Computed values

| Compound | Space group | Functional | Result |
|---|---|---|---|
| K₂LiScBr₆ | Fm3̄m | r2SCAN+rVV10 | distance to the next valence band 0.00 eV |
| Dy₂O₂(CN₂) | P3̄m1 | r2SCAN | electrons per atom (filled shells, N 2p) 3.9; band centre from the valence band top (filled shells, N 2p) -2.93 eV |
| CuAsO4 | C2/m | r2SCAN+rVV10 | energy above hull 95 meV/atom; cohesive energy 4.08 eV/atom; density 5.36 g/cm³ |
| RbTlCoO₃ | P1̄ | r2SCAN+U | electron mass (at 11° from the normal to the bc plane) 0.41 m_e; electron mass (at 11° from the normal to the ab plane) 0.55 m_e; electron mass (at 6° from b) 0.62 m_e |
| Tl₃CrSe₃ | P2₁/m | r2SCAN+rVV10 | mean Bader basin volume (Tl) 30.7 Å³; mean Bader basin volume (Cr) 11.2 Å³; mean Bader basin volume (Se) 27.5 Å³ |
| CsRbGa2As2O7 | Imm2 | r2SCAN | r2SCAN gap without the coupling 3.99 eV |
| RbSnSbTe₃ | P2₁/m | r2SCAN+rVV10 | energy above hull 12 meV/atom; cohesive energy 2.93 eV/atom; density 5.18 g/cm³; formation energy with spin-orbit coupling -0.488 eV/atom |
| Ti₂Ta₂C₃ | C2/m | r2SCAN | reflectance (450 nm) 46 %; reflectance (550 nm) 50 %; reflectance (633 nm) 51 %; reflectance (650 nm) 51 % |
| Ti₆In₂Ge | P6̄2m | r2SCAN | volume 18.3 Å³ per atom |
| Pt₇Zn₃ | C2/m | r2SCAN | unscreened plasma energy of free electrons 3.96 eV; least unscreened plasma energy over polarisations 3.46 eV; lowest plasmon 22.94 eV; plasmonic quality −ε1/ε2 at 633 nm 0.19; sunlight absorbed by an opaque piece 34 %; daylight through a 10 nm film 17 % |
| Cs₂H₆TeO₆Cl₂ | P2₁/c | r2SCAN | mean Bader basin volume (Cs) 36.5 Å³; mean Bader basin volume (H) 2.1 Å³; mean Bader basin volume (Te) 8.5 Å³; mean Bader basin volume (Cl) 33.6 Å³; mean Bader basin volume (O) 17.4 Å³ |
| C₁₆H₁₂O₂S | P1̄ | r2SCAN+rVV10 shifted to the HSE06 gap | onset of direct absorption at 1 per μm 3.56 eV; calculated onset above band gap 0.12 eV; onset of direct absorption at 10 per μm 3.56 eV; direct absorption at 589 nm 0.00 per μm; efficiency of an ideal solar cell 0.5 μm thick by direct absorption 1.0 % |
| Sr₆Zn₅Al | Cmmm | r2SCAN | mean Bader basin volume (Sr) 22.0 Å³; mean Bader basin volume (Zn) 36.5 Å³; mean Bader basin volume (Al) 41.5 Å³ |
| Fe₃Co₂ | P4/mmm | r2SCAN | states at the Fermi level per eV per atom of its element (Fe 3d) 0.34; states at the Fermi level per eV per atom of its element (Co 3d) 0.14 |
| MgNiF₆ | R3̄m | r2SCAN+U+rVV10 shifted to the HSE06 gap | onset of direct absorption at 1 per μm 4.50 eV; calculated onset above band gap 0.24 eV; onset of direct absorption at 10 per μm 4.62 eV; direct absorption at 589 nm 0.00 per μm; efficiency of an ideal solar cell 0.5 μm thick by direct absorption 0.0 % |
| BaPdBi₃ | Pmn2₁ | r2SCAN+rVV10 | permittivity at 633 nm (ε1) -3.1; permittivity at 633 nm (ε2) 20 |
| La₂Co₃IrSi₄ | P4̄m2 | r2SCAN | field gradient Vzz (La) -6.29 ×10²¹ V/m²; field gradient's asymmetry (La) 0.15; quadrupole coupling size (La) 31.3 MHz; highest NQR line (La) 6.70 MHz |
| Zn3Cr4PaO12 | Im-3 | r2SCAN+U | mean Bader basin volume (Zn) 9.7 Å³; mean Bader basin volume (Cr) 7.1 Å³; mean Bader basin volume (Pa) 14.5 Å³; mean Bader basin volume (O) 10.7 Å³ |
| MgNi₁₄Ir | Amm2 | r2SCAN | magnetisation 0.65 T; spin polarisation at Fermi level -68 % |
| NaAg2Br4 | Imma | r2SCAN+rVV10 | wavelength (dip in reflectance) 640 nm; reflectance (dip in reflectance) 3 % |
| Sr₃Ce₂HfAs₆ | C2/m | HSE06 | calculated least direct gap 1.04 eV; calculated band gap with spin-orbit coupling 0.64 eV; calculated least direct gap with spin-orbit coupling 0.87 eV |
| Pa2CoC2 | I4/mmm | r2SCAN | volume 15.4 Å³ per atom |
| TaNb2Mo2 | Cmcm | r2SCAN | plasma frequency 6.75 eV; rms Fermi velocity 6.21 ×10⁵ m/s; resistivity times mean free path 7.41 ×10⁻¹⁶ Ω m²; lowest plasma frequency 5.75 eV; highest plasma frequency 7.58 eV; resistivity times mean free path along best axis 6.00 ×10⁻¹⁶ Ω m² |
| HfNF | R3̄m | r2SCAN | mean Bader basin volume (Hf) 10.4 Å³; mean Bader basin volume (N) 13.2 Å³; mean Bader basin volume (F) 10.9 Å³ |